{"formula": "*SiHCl2 → *SiHCl + *Cl on the Co/Si-terminated CoSi2(110) facet", "xc": "rev-vdW-DF2", "remark": "this method missed its lab check", "activation energy from the adsorbed reactant [eV]": 0.28}
{"formula": "4H-SiC", "case": "(P_{C}–C_{i}) defect complex, 4H polytype, charge -1, on the C site with 4 Si at 1.88 to 1.90 Å, atom: P with 4 Si at 2.12 to 2.16 Å, part of the defect", "xc": "HSE06 ΔSCF on r2SCAN geometries", "remark": "such values missed their lab check, which had only other elements", "P 2p core-level binding energy shift relative to substitutional P on the Si site in charge state +1 [eV]": -4.18}
{"formula": "Li interstitial in a-TiN", "case": "relaxation started from the biggest holes in the network, averaged over sites", "xc": "PBEsol on r2SCAN geometries", "remark": "the same calculation in r2SCAN missed its lab check; a learned potential made the glass; other atoms move most in some hops; the glass settled further at some sites; some hops end in hardly any well; single hops understate the barrier to diffusion", "migration barrier of the lowest-energy single hop, relative to its starting site [eV]": 1.06, "saddle-point solution energy of the lowest-barrier hop vs. bulk Li [eV]": 0.37}
{"formula": "melt-quenched amorphous InGaZnO4 (quench rate 270 K/ps)", "case": "Zn atom (with a share of the trapped electrons; neighbours O at 1.95, 1.97 and 2.01 Å; nearest metal Ga at 2.56 Å; 1.66 Å from the defect) at an O vacancy (charge 0; the missing O was bonded to 1 In, 1 Ga and 2 Zn; nearest metals Zn at 1.7 Å, Zn at 1.7 Å, Ga at 1.7 Å, In at 2.4 Å and In at 3.4 Å)", "xc": "r2SCAN ΔSCF", "remark": "not checked against measurements; a learned potential made the glass; includes a lasting rearrangement of the glass", "zinc 2p core-level binding energy minus its mean value in the film without defects [eV]": -0.38}
{"formula": "thin melt-and-quench SiC overlayer on the (110) surface of CsCl-type NiAl", "case": "layer with 43 atoms nm⁻², mean of 2 structures, cell cross-section 93 Å²", "xc": "LAK + Boltzmann transport", "remark": "the same calculation in r2SCAN missed its lab check on pure metals; a learned potential made the layer", "1 - p (0 for a specular surface)": 0.959, "⟨Δρ·d⟩ per surface, average over current directions, thick film [μΩ cm nm]": 13.34, "(ρ − ρ_bulk)·d per surface of a thick film, current parallel to [001] [μΩ cm nm]": 8.73, "(ρ − ρ_bulk)·d per surface of a thick film, current parallel to [1-10] [μΩ cm nm]": 17.97}
{"formula": "diamond cubic Si", "sg": "Fd-3m, no. 227", "case": "(In_{Si}–Co_{i}) defect complex, charge-state-specific ground-state geometry", "xc": "HSE06 hybrid DFT", "formation energy relative to the unstrained crystal at -1.5% hydrostatic volume strain, defect charge 0 [meV]": 136, "formation energy relative to the unstrained crystal at +1.5% hydrostatic volume strain, defect charge 0 [meV]": -133, "formation energy shift for q = 0 under -2% in-plane biaxial strain on (001), energetically preferred orientation [meV]": 222, "formation energy shift for q = 0 under +2% in-plane biaxial strain on (001), energetically preferred orientation [meV]": -229, "formation energy at -1% strain under [110] uniaxial stress relative to the unstrained crystal, charge state 0, energetically most favourable orientation [meV]": 39, "formation energy at +1% strain under [110] uniaxial stress relative to the unstrained crystal, charge state 0, energetically most favourable orientation [meV]": -66}
{"formula": "AlH2(PH3)⁻ + H dissociation channel of electron attachment to an isolated AlH3(PH3) molecule", "xc": "B2GP-PLYP-D3(BJ)//ωB97X-D3(BJ)", "remark": "not checked against measurements", "thermochemical onset at 0 K [eV]": 2.83}
{"formula": "amorphous HfO2 with 6.7×10¹⁴ OH/cm²", "case": "reaction C3H7Cl2OSi* + H* → C3H8Cl2OSi at a full inhibitor layer of trichloro(propyl)silane (bound by Si(nPr)Cl3 + H* → SiC3H7Cl2* + HCl; 2.5 per nm²), A = 1.19 nm² per cell", "xc": "optB88-vdW//r2SCAN+rVV10", "remark": "r2SCAN+rVV10 missed its lab check on layers' densities and losses; one patch of a glass that a learned potential made", "energy barrier to reaction [eV]": 1.09, "heat of reaction at the DFT energy level (ΔE), to adsorbed products [eV]": 1.02, "reaction energy including product desorption [eV]": 2.67, "desorption energy E_des of the gas-phase product [eV]": 1.64}
{"formula": "In-Ga-Zn oxide (amorphous, 3:1:1 metal atomic ratio)", "case": "Zn atom (bonded to 4 O; 2.74 Å from the defect) at an O vacancy (charge +2; the missing O was bonded to 1 In and 3 Zn; nearest metals Zn at 2.2 Å, Zn at 2.6 Å, In at 2.7 Å, Zn at 2.7 Å and Zn at 3.3 Å)", "xc": "HSE06 on r2SCAN geometries", "remark": "such values missed their lab check; a learned potential made the glass", "electric quadrupole interaction constant C_Q(⁶⁷Zn) [MHz]": 25.9}
{"formula": "hydroxylated α-Al2O3(0001) surface with 15.3 bridging OH groups per nm²", "case": "gain peak (mostly the antisymmetric deformation of CH3 bonded to N) in the infrared difference spectrum (after less before, reacting groups only, field normal to the surface, 20 cm-1 line width) of the step O-H* + SiMe2(NMe2)2 → O-SiMe2(NMe2)* + HNMe2, in-plane cell area of 1.4 nm²", "xc": "r2SCAN+rVV10", "remark": "not checked against measurements; the product may have lower forms", "height-matched single-line IR intensity gained per simulation cell [km/mol]": 7.7}
{"formula": "cyclo[CCH2CH2CH(O)CHCH2CH2CH]* → cyclo[CCH(O)CH2CH2CCHCH2CH2]* + H* on Rh(111)", "xc": "optB88-vdW//rev-vdW-DF2", "remark": "not checked against measurements", "reaction energy relative to isolated adsorbed species, without coadsorbate interactions [eV]": -0.34}
{"formula": "In-Ga-Zn oxide (amorphous, 1:3:2 metal atomic ratio)", "case": "In atom (bonded to 5 O at 2.02 to 2.27 Å), quenched sample no. 5, free of defects", "xc": "r2SCAN meta-GGA", "remark": "such values missed their lab check, which had only other elements; a learned potential made the glass", "¹¹⁵In C_Q [MHz]": -324, "quadrupolar asymmetry": 0.66}
{"formula": "CF* → C* + F* on Ir(211)", "xc": "harmonic transition-state theory on r2SCAN+rVV10//rev-vdW-DF2", "remark": "the same calculation in rev-vdW-DF2 missed its lab check on barriers", "200 °C forward rate constant, log10(k/s⁻¹)": 2.6, "300 °C forward rate constant, log10(k/s⁻¹)": 4.5, "400 °C forward rate constant, log10(k/s⁻¹)": 5.8, "base-10 logarithm of the per-site reverse rate constant in s⁻¹ at 300 °C and unit coverages": 1.0}
{"formula": "single gas-phase pair of neutral Be and In atoms", "case": "lowest-energy state found, ratio of the interatomic potential to the unscreened nuclear repulsion", "xc": "scalar-relativistic r2SCAN", "remark": "not checked against measurements", "screening function at an interatomic distance of 1.5 Å": 0.00305, "screening function at an interatomic distance of 1.6 Å": 0.00212, "screening function at an interatomic distance of 1.8 Å": 0.000871, "screening function at an interatomic distance of 2 Å": 0.000111, "screening function at an interatomic distance of 2.2 Å": -0.000420, "screening function at an interatomic distance of 2.4 Å": -0.000673}
{"formula": "the (30-31)[1-210] symmetric tilt grain boundary in hcp Re", "xc": "RPBE", "remark": "not checked against measurements; may depend on the cell's size", "separation work [J/m^2]": 4.61}
{"formula": "reaction WCl4(NH2)(g) + e⁻ → WCl3(NH2)(g) + Cl⁻(g)", "xc": "PBE0-D3(BJ)//ωB97X-D3(BJ)", "remark": "not checked against measurements", "thermochemical onset at 0 K [eV]": -0.14}
{"formula": "cubic Y2O3", "case": "point defect Ge_{Y}, defect charge -1, at the Y position coordinated by 6 oxygen atoms at 2.28 Å", "xc": "r2SCAN meta-GGA", "remark": "such values missed their lab check", "initial-state O 1s BE shift vs. pristine bulk (one atom, 2.0 Å from defect center) [eV]": 0.24, "initial-state chemical shift of the O 1s binding energy with respect to the defect-free host, averaged over 2 atoms located 2.1 Å from the center of the defect [eV]": 0.16, "initial-state chemical shift of the O 1s binding energy with respect to the defect-free host, averaged over 2 atoms located 2.8 Å from the center of the defect [eV]": -0.83, "initial-state O 1s BE shift vs. pristine bulk (one atom, 2.9 Å from defect center) [eV]": -0.89}
{"formula": "gaseous ZnHF", "case": "name: fluorohydridozinc", "xc": "binary-encounter-Bethe (BEB) theory on Hartree-Fock orbitals with an ωB97M-V threshold", "remark": "not checked against measurements", "maximum total electron-impact ionization cross section [Å²]": 4.05, "electron kinetic energy at the ionisation cross-section peak (E_peak) [eV]": 108}
{"formula": "the aqueous conversion of [Fe(CN)3(H2O)3]⁻ (octahedral, quintet, ligand bound by 3 C) to [Fe(CN)3(H2O)2]⁻ (trigonal bipyramidal, quintet, ligand bound by 3 C)", "case": "balanced by liquid water; ligand, in any protonation state: cyanide", "xc": "ωB97M-V/SMD//B3LYP-D4 with no outer waters", "remark": "not checked against measurements; a species may have a lower form", "standard free energy change ΔG° at 25 °C [kJ mol⁻¹]": -5.7}
{"formula": "fluorine at the coincidence-lattice interface of copper (111) with the (0001) face of β-phase Si3N4", "case": "0.50 nm² of interface per solute atom, surface cell ratio 9:1, relative rotation 0°, residual Si3N4 strain -0.3% / -0.3%", "xc": "RPBE", "remark": "the same calculation in r2SCAN missed its lab check; an idealized interface, with no sites tried inside the Si3N4; the conductor would break within itself first; the fracture surfaces are metastable; includes a transfer of charge that parted faces wouldn't have", "Rice-Wang change in work of separation per solute atom, solute on the Si3N4 fracture surface (negative if embrittling) [eV]": -0.88}
{"formula": "gaseous SnCl3(OtBu)", "case": "name: (tert-butoxo)trichlorotin", "xc": "ωB97M-V//ωB97X-D3(BJ)", "O(2p) character of the hole left by vertical ionisation [%]": 63, "C(2p) character of the hole left by vertical ionisation [%]": 24, "Cl(3p) character of the hole left by vertical ionisation [%]": 4, "H(1s) character of the hole left by vertical ionisation [%]": 4, "r.m.s. radius of the orbital that loses an electron on vertical ionisation [Å]": 1.6}
{"formula": "amorphous SiO2 with 4.1×10¹⁴ OH/cm²", "case": "inhibitor layer of pyridine (bound by pyridine → pyridine*), A = 1.45 nm² per cell", "xc": "ωB97M-V//r2SCAN+rVV10", "remark": "r2SCAN+rVV10 missed its lab check on layers' densities and losses; one patch of a glass that a learned potential made; the slab has a lower form; this layer may not form", "coverage-dependent reaction energy per added molecule (0 to 0.7 molecules per nm²) [eV]": -1.12, "coverage-dependent reaction energy per added molecule (0.7 to 1.4 molecules per nm²) [eV]": -0.88}
{"formula": "In-Ga-Zn oxide (amorphous, 2:1:1 metal atomic ratio)", "case": "Zn atom (neighbours O at 1.87, 1.91, 1.99 and 2.15 Å; nearest metal Ga at 3.10 Å; 1.85 Å from the defect) at an O vacancy (charge +2; the missing O was bonded to 1 In, 1 Ga and 2 Zn; nearest metals Zn at 1.9 Å, Ga at 2.0 Å, In at 2.0 Å, Zn at 2.7 Å and Zn at 3.7 Å)", "xc": "HSE06 ΔSCF on r2SCAN geometries", "remark": "not checked against measurements; a learned potential made the glass; includes a lasting rearrangement of the glass; without the cell's charged background, about 0.2 eV higher per unit of positive charge", "zinc 2p core-level binding energy minus its mean value in the film without defects [eV]": 0.24}
{"formula": "single gas-phase pair of neutral F and La atoms", "case": "lowest electronic state found, relative to the separated-atom limit", "xc": "scalar-relativistic r2SCAN", "remark": "not checked against measurements; r2SCAN's free La atom has a configuration that isn't the lowest in CCSD(T)", "interatomic potential energy U(r) at r = 0.8 Å [eV]": 199.0, "interatomic potential energy U(r) at r = 0.9 Å [eV]": 115.7, "interatomic potential energy U(r) at r = 1 Å [eV]": 66.40, "interatomic potential energy U(r) at r = 1.1 Å [eV]": 37.48, "interatomic potential energy U(r) at r = 1.2 Å [eV]": 20.38, "interatomic potential energy U(r) at r = 1.3 Å [eV]": 10.01}
{"formula": "gaseous ZnCl2(py)", "case": "py: pyridine", "xc": "PBE0-D3(BJ)", "central-atom-to-ligand Zn-Cl distance [Å]": 2.135, "central-atom-to-ligand Zn-N distance [Å]": 2.062, "IAO partial charge of the central Zn atom [e]": 1.38, "q(Zn) of the central atom from Bader analysis [e]": 1.15}
{"formula": "CNH2* → CNH* + H* on the Al-terminated Al3Ta(110) surface", "xc": "r2SCAN+rVV10//rev-vdW-DF2", "remark": "not checked against measurements", "reaction energy relative to isolated adsorbed species, without coadsorbate interactions [eV]": 0.46}
{"formula": "layered hexagonal (held flat) Al0.83Sc0.17N with Y on 2.08% of the cation sites", "case": "stress-free, one quasi-random Al39Sc8YN48 cell", "xc": "DFT (PBEsol)", "remark": "not checked against measurements", "total energy difference with respect to the wurtzite phase [meV per formula unit]": 107.9}
{"formula": "H interstitial in amorphous In-Ga-Zn-O (In:Ga:Zn = 1:1:2)", "case": "structure 2, 162 atoms per cell", "xc": "HSE06 + transition-state theory with r2SCAN prefactors", "remark": "a learned potential made the glass; the activation energy is too high, to judge by measurements", "log10 D (cm²/s) at 100 °C, EF at the CBM, with trapping in charge state -1": -16.5, "log10 D (cm²/s) at 200 °C, EF at the CBM, with trapping in charge state -1": -13.6, "log10 D (cm²/s) at 300 °C, EF at the CBM, with trapping in charge state -1": -11.7, "log10 D (cm²/s) at 400 °C, EF at the CBM, with trapping in charge state -1": -10.4}
{"formula": "zincblende ZnO with 4.17% Sr cation substitution", "case": "fully relaxed, single Zn46Sr2O48 SQS", "xc": "DFT (PBEsol)", "remark": "not checked against measurements", "cell parameter a [Å]": 4.582}
{"formula": "initially unpassivated copper (111) surface with fluorine adsorbed to an areal density of 1.5 atoms/nm²", "case": "reaction F(g) → F(surface), surface area of 0.66 nm² per cell", "xc": "RPBE//r2SCAN+rVV10", "remark": "r2SCAN+rVV10 missed its lab check", "average reaction energy from zero to this coverage [eV]": -3.41}
{"formula": "interstitial H atom in the subsurface layers of the Al/Sc-terminated Al3Sc(111) slab", "case": "H coverage 10.3 atoms/nm² (9 per cell), most weakly bound atom at its most stable subsurface site within 2.15 Å of the surface, the rest staying adsorbed", "xc": "BEEF-vdW on rescaled rev-vdW-DF2 geometries", "remark": "the same calculation in rev-vdW-DF2 missed its lab check on pure metals", "energy relative to adsorbed H [eV]": 0.24}
{"formula": "the reaction CH2CHCH* → CHCHCH* + H* on Si-terminated NiSi2(111)", "xc": "rev-vdW-DF2", "remark": "this method missed its lab check", "activation energy from the adsorbed reactant [eV]": 1.17}